Simulation summary

With HSE, we obtain for interstitial Ar (Ar_{i}) in GaAl7N8 [Cm, #8] (ordered structure, atoms exchanged with the bulk elements) (remark: a lower state may be missing; the guest may have taken a host atom's site; not checked against measurements) a formation energy in the +3 charge state with the Fermi level at the valence band maximum of 6.48 eV. With r²SCAN on HSE06 geometries, we obtain for Zr on Al's site next to interstitial H in alpha-Al2O3 [R-3c] (charge -1, spin 1/2, about C1 symmetry, nucleus: Al with 6 O at 1.82 to 1.98 Å, 3.63 Å from the atom with the most spin) a ²⁷Al nuclear quadrupole coupling constant (NQCC) of -3.47 MHz and a site spin magnetisation (Voronoi-cell integration) of 0.003 electrons. With r²SCAN, we obtain for Hf0.5Zr0.5O2:Be (Pca2₁, 3.12% cation-site substitution, 1.56% of O sites vacant for charge balance) ((111) film with εxx = εyy = -2% in the film plane, one Zr16Hf15BeO63 SQS supercell, all polar units switched together via the tetragonal phase) (remark: the same calculation in r2SCAN+rVV10 missed its lab check; the tetragonal structure is distorted; real films switch at far lower fields) an ideal coercive field from the steepest point of the switching energy profile, forward of 14.0 MV/cm and a backward-switching intrinsic Ec, from the steepest gradient of the energy–polarization path of 7.0 MV/cm. Calculations on the 102 O atoms in a-InGaZnO (In:Ga:Zn = 3:2:1) (no defects, quench #3) with r²SCAN with semicore states (remark: such values missed their lab check; a learned potential made the glass) yield a mean absolute C_Q(¹⁷O) (all sites) of 3.64 MHz, an average absolute ¹⁷O NQCC (C_Q) across the 49 sites bonded to 3 metal cations of 4.68 MHz and an average absolute ¹⁷O NQCC (C_Q) across the 52 sites bonded to 4 metal cations of 2.69 MHz. Calculations on an interstitial Co atom in densified a-SiO2 (-1 charge state, Fermi level at the middle of the gap, averaged over supercells using the most stable site in each) with HSE06 on r²SCAN geometries (remark: not checked against measurements; the glass is a bond-switching model) yield a solution energy relative to an isolated Co atom of 1.21 eV. Calculations on a neutral Si monovacancy (V_{Si}) in TiSi2 [Cmcm, #63] (chemical potentials bounded by the elemental phases or spontaneous vacancy formation, competing compounds not considered) with r²SCAN (remark: not checked against measurements) yield a formation energy under Ti-rich conditions of 0.00 eV and a formation energy under Si-rich conditions of 0.71 eV. Calculations on the band of the bend of CH bonded to two C and Ru (mixed with the wag of CH2 bonded to two C; the 3rd highest in wavenumber of 8 such; one mode per cell) at the reacting site after the step Ru(chd)(CO)3 → Ru(chd)(CO)2* + CO (chd = 1,3-cyclohexadiene) on α-cristobalite SiO2(101) surface with 4.9 single silanol groups per nm² (lateral cell size 1.6 nm²) with r²SCAN+rVV10 (remark: not checked against measurements; the product may have lower forms) yield an IR intensity per cell from the dynamic dipole normal to the surface of 0.1 km/mol. Calculations on the reaction IrCp(CO)2* → Ir(cyclo[CCHCHCHCH])(CO)2* + H* on Ir(100) with harmonic transition-state theory on rev-vdW-DF2 (remark: this method missed its lab check on barriers; it probably has a faster way to split) yield a log10 of the reactive uptake coefficient per gas-surface collision at T = 300 °C of 0.0. With r²SCAN on HSE06 geometries, we obtain for the complex formed by a N self-interstitial and a Ga substitutional on Al (N_{i}–Ga_{Al}) in 2H-AlN (charge +2, spin 1/2, about C1 symmetry, nucleus: N with 4 Al at 1.83 to 1.90 Å, 3.7 Å from the atom with the most spin) (remark: in a test radical the isotropic part was over 25% off the all-electron value) a ¹⁴N isotropic hyperfine coupling constant of 5.53 MHz and a dipolar hyperfine coupling T of ¹⁴N (A∥ = A_iso + 2T) of 1.69 MHz. Calculations on perovskite SrZrO3 with 2 Ga for Zr and 1 O vacancy in 8 formula units (lowest arrangement found, stress-free, space group Amm2, pseudocubic axes a ≤ b ≤ c, single domain at 0 K and fixed strain) with DFT-LDA (remark: the same calculation in r2SCAN+rVV10 missed its lab check; the cell is polar, so this may be a frozen ferroelectric's response; its symmetry isn't settled) yield a minimum eigenvalue of the total (electronic + ionic) dielectric tensor of 22.8, an intermediate principal static dielectric constant of 32.9 and a lower bound on the highest principal static permittivity of 40. Calculations on beryllium-doped c-BN (F-43m) (Be on 3.12% of B sites, 2.7×10²¹ Be atoms per cm³) (periodically repeated neutral dopants, lattice constants fixed at the undoped r2SCAN values, no SOC) with HSE06 on r²SCAN geometries (remark: not checked against measurements) yield an EV − EF (undoped host with the same number of holes in jellium) of 0.348 eV. Calculations on the reaction Zr(tfac)* + 3 F* → ZrF3(tfac)(g) (tfac = trifluoroacetylacetonate) at the added Zr atom (originally bonded to 6 F) on β-ZrF4(100) with one extra ZrF4 unit (lateral cell area of 1.54 nm²) with rev-vdW-DF2//r²SCAN+rVV10 (remark: not checked against measurements) yield an energy required for desorption of the etch product of 1.87 eV. With PBEsol ΔSCF on r²SCAN+rVV10 geometries, we obtain for a Si atom (bonded to 2 H, and to N of the surface) of intact adsorbed SiH2 on bare TiN(100) (coverage 0.86 per nm²) (remark: its lab check passed, but had no case like this) a Si 2p3/2 binding energy (referenced to the Fermi level, calibrated to one measured line) of 100.53 eV. Calculations on HfO2:Gd (Pca2₁, 12.5% cation-site substitution, 3.12% of O sites vacant for charge balance) (film constrained in plane to the (001) net of the polar phase, biaxially strained by +2%, own lowest-energy orientation, alloy modeled by one Hf28Gd4O62 SQS) with r²SCAN (remark: not checked against measurements) yield a short lattice constant of the pseudocubic cell of 5.028 Å, a middle pseudocubic lattice parameter of 5.179 Å and a largest of the three pseudocubic cell lengths of 5.379 Å. Calculations on an additional F atom in a-Ta4N (one simulation cell, energetically preferred site, four Ta atoms at 2.21, 2.23, 2.49 and 2.55 Å, ZPE neglected) with RPBE on rescaled r²SCAN geometries (remark: not checked against measurements; a most stable site has a host atom moved to another place, and a lower one may have been missed; a learned potential made the glass) yield an incorporation energy per atom at the most stable site (F2 gas reference) of -2.69 eV. With HSE, we obtain for substitutional zinc (Zn_Si) near the interface in an amorphous SiO2-on-InGaZnO4 stack, both layers amorphous (distance to interface 1 = 5.3 Å, in a-SiO2, O coordination number 4) (remark: one site in one model) a net spin magnetic moment in charge state -1 of 1 Bohr magnetons, a distance from the Zn atom to its nearest bonded neighbor, O, in the -1 charge state of 1.830 Å, an IAO charge of the Zn atom, charge state -1 of 1.59 e and a largest atomic Hirshfeld spin population, on O, charge state -1 of 0.43 Bohr magnetons.